crystal & case & method & remark & (+5/+4) charge transition level above the a-InGaZn4O7 VBM [eV] \\
\hline
tungsten on the zinc site with added hydrogen near the interface of a-Al2O3 on a-InGaZn4O7 & 2.7 Å deep in a-InGaZn4O7, measured from interface 1 & HISS & one site in one model; one charge is only metastable; includes a wider rearrangement of the stack; an unsure charge correction; not checked against measurements & 5.06 \\